Compound	Space group	System	Theory	Remark	Result
O6Pb2SnZr	No. 38	(100) plane strained biaxially by -3%	r2SCAN meta-GGA	-	calculated lowest direct band-gap energy E_dir 3.339 eV
Ge3IrPd3Pt2	No. 6	(010) plane strained biaxially by +1.5%	r²SCAN+rVV10	-	DOS within ~0.2 eV of E_F 0.325 states/eV per atom
epsilon-hafnium(II) hydride	No. 139	-	GGA-PBEsol	-	DOS within ~0.2 eV of E_F 0.167 states/eV per atom; mean carrier speed at the Fermi energy 5.185 10⁵ m/s; G_VRH 34.82 GPa; isotropic Young's modulus in the Voigt–Reuss–Hill (VRH) scheme 97.30 GPa; C11 257.6 GPa; C12 114.5 GPa
GaLa2O6Ti	No. 123	P = 5 GPa	r²SCAN+D3(BJ)-ATM	-	calculated electronic band gap 0.00 eV
Al2PAs	R-3m	-	DFT-LDA	-	Fermi-level density of states 0.319 states/eV per atom
In2GaAs3	I-4m2	-1.2% biaxial strain in the (001) plane	PBE+D4	without LO-TO splitting	top zone-centre optical mode 237 cm^-1
PtSiZr	No. 216	-	GGA-PBEsol	without LO-TO splitting	top zone-centre optical mode 266 cm^-1
MoN2Ti	No. 164	P-3m1 ordered phase, 62% dissimilar pairs	GGA-PBEsol	-	density 7.426 g/cc; mean nearest-neighbor separation 2.129 Å; lattice constant a 5.660 Å; unit cell dimension c 5.540 Å
B19 TiPd	Pmma	+3% uniaxial strain along [010]	revPBE	-	DOS within ~0.2 eV of E_F 1.349 states/eV per atom; mean carrier speed at the Fermi energy 2.616 10⁵ m/s
rutile vanadium(IV) oxide	No. 136	-	WC	-	DOS within ~0.2 eV of E_F 0.790 states/eV per atom
B2 ruthenium monoaluminide	No. 221	-	r²SCAN+rVV10	-	DOS within ~0.2 eV of E_F 0.753 states/eV per atom; mean carrier speed at the Fermi energy 5.844 10⁵ m/s; intraband plasma frequency ω_p (isotropic average) 8.038 eV; mean ρ_0 × λ over crystal directions 5.540 10⁻¹⁶ Ω m²
Ba2O6SnTi	No. 123	(001) plane strained biaxially by -1.5%	rigid-ion Morse (force field)	-	average volume per atom 13.2 Å^3/atom
ordered W0.5Mo0.5STe	-	nanosheet	GGA-PBE	doubtful	VBM depth below vacuum 4.39 eV
NbW2MoS8	P3m1	-1% biaxial strain in the (0001) plane	PBE+D3(BJ)	-	average volume per atom 17.3 Å^3/atom
corundum V2O3	R-3c	-	GGA-PBEsol	-	net magnetization 0.43 Bohr magnetons per atom
Pb2GaSbO6	P4/mmm	-	PET-OMat-S (machine-learned potential)	without LO-TO splitting	top zone-centre optical mode 680 cm^-1
ordered Hf0.75Zr0.25O2	No. 1	-	GW (G0W0 from PBE)	-	calculated electronic band gap 5.71 eV
HfTiSi2	Pmc21	+4.5% biaxial strain in the (001) plane	DFT-LDA	-	DOS within ~0.4 eV of E_F 0.368 states/eV per atom; strain energy 52.60 meV per atom; average in-plane normal stress (+ tensile, − compressive) 11.52 GPa
cubic columbium carbide	-	-	GGA-PBE	-	DOS within ~0.2 eV of E_F 0.362 states/eV per atom; mean carrier speed at the Fermi energy 8.184 10⁵ m/s
ordered Hf0.25Zr0.5Ti0.25O2	No. 3	P2 ordered phase, 25% dissimilar pairs	PBEsol+U	-	energy difference ΔE with respect to the C222 arrangement having 100% dissimilar-atom pairs 0.915 meV per atom
BiCeLi	No. 216	-	GGA-PBE	-	heat of formation -0.42 eV atom⁻¹
ordered Ta0.6Nb0.4C	No. 12	(010) plane strained biaxially by -1.2%	PET-OMat-S (machine-learned potential)	-	strain energy 6.153 meV per atom; average in-plane normal stress (+ tensile, − compressive) -7.295 GPa
P3Sc2Y	No. 123	-	BLYP	-	DOS within ~0.4 eV of E_F 0.116 states/eV per atom
ordered Ga0.5Al0.5BN2	No. 8	-	HSE06@PBE	-	calculated lowest direct band-gap energy E_dir 5.451 eV
GeO6Si2	No. 5	keeping the SnSi2O6 lattice	DFT-LDA	-	calculated lowest direct band-gap energy E_dir 4.229 eV
zirconium(IV) selenide	No. 164	-	DFT-LDA	-	bulk modulus 36 GPa
BaO6SnSrTi	No. 216	(001) plane strained biaxially by -1.5%	PET-MAD-S 1.6 (machine-learned potential)	-	strain energy 6.654 meV per atom; average in-plane normal stress (+ tensile, − compressive) -5.606 GPa
B2 AlNi	-	ε_biax = +4.5% in the (111) plane, all other strains zero	WC	-	DOS within ~0.2 eV of E_F 0.460 states/eV per atom; mean carrier speed at the Fermi energy 6.885 10⁵ m/s
AlBiN3Sc	No. 156	-	WC	doubtful: it includes the strain energy of another functional's geometry	heat of formation -0.89 eV atom⁻¹
Ag5NiSn2	Pmm2	+2% uniaxial strain along [100]	DFT-LDA	-	DOS within ~0.2 eV of E_F 0.352 states/eV per atom; longitudinal stress in uniaxial tension (+) or compression (−) 2.189 GPa
GeHgTe2	No. 166	-	GGA-PBE	-	bulk modulus 48 GPa
BiLiSe3	No. 167	-	GGA-PBEsol	-	density 6.249 g/cc; mean nearest-neighbor separation 2.531 Å; lattice constant a 7.708 Å; ⟨d⟩ from the Se site to its 3 NNs 2.736 Å